First-principles data

YCrPt6 [P4/mmm]
functional: r²SCAN
nearest neighbours (Cr–Pt): 2.76 Å
nearest neighbours (Pt–Pt): 2.76 Å
nearest neighbours (Y–Pt): 2.82 Å